Calculated properties

[r2SCAN+rVV10] a free-standing (001) film of 8 cation layers cut from polar orthorhombic (Pca21) Hf0.5Zr0.5O2, polar axis c, Hf and Zr in alternate planes, bare, faces named by its polarization as cut (remark: not checked against measurements; the film left that phase as it relaxed, and what it became depends on the search): excess normal force per unit width per face along the 5.04 Å cell edge (positive in tension) = -0.01 N/m, half the slab's total excess 2D stress perpendicular to the 5.04 Å lattice vector (tensile positive) = 4.62 N/m, excess shear stress per face along the 5.04 Å cell edge (absolute value) = 5.10 N/m